Calculated properties

| formula | symmetry | case | functional | Mg-O bond length (most elongated bond of this type) under a tensile strain of 0% [Å] | Mg-O bond length (most elongated bond of this type) under a tensile strain of 1% [Å] | Mg-O bond length (most elongated bond of this type) under a tensile strain of 2.5% [Å] | Mg-O bond length (most elongated bond of this type) under a tensile strain of 5% [Å] | Mg-O bond length (most elongated bond of this type) under a tensile strain of 7.5% [Å] | Mg-O bond length (most elongated bond of this type) under a tensile strain of 10% [Å] |
|---|---|---|---|---|---|---|---|---|---|
| Al2MgO4 | Fd-3m, No. 227 | spinel structure, uniaxial tension along [110], other stresses relaxed | r²SCAN | 1.938 | 1.945 | 1.956 | 1.977 | 1.999 | 2.023 |